Simulation summary

Gd₃YV₄O₁₆ in C222, #21 by r²SCAN+U -> density 5.17 g/cm^3, energy relative to competing phases 1 meV atom⁻¹
double perovskite Ba₂NiMoO₆ in Fm-3m, #225 by r²SCAN+U+rVV10 -> density 6.72 g/cm^3, energy relative to competing phases -34 meV atom⁻¹
BiGaTe₂ in R3m, #160 by r²SCAN+rVV10 -> density 6.79 g/cm^3, energy relative to competing phases 175 meV atom⁻¹, E_coh per atom 2.79 eV per atom
Sc2Zr3N4 in P-3m1 by revTPSS -> density 5.92 g/cm^3, density of states at the Fermi level 0.35 per eV per atom